Compound  Symmetry  Case  Theory  Bader charge on La [e]  μ(La) [μB]  Ω_rel [Å³]  Shortest lanthanum-ruthenium distance [Å]  Shortest lanthanum-aluminum distance [Å]
Ru₂Al₃  I4/mmm  La replacing Ru  r²SCAN  0.61  0  21.1  2.68  2.83